Computed values

cubic lead titanium oxide, started as Pmmm
functional: PW91
total energy with respect to the Pm-3m structure: 0.00 meV/atom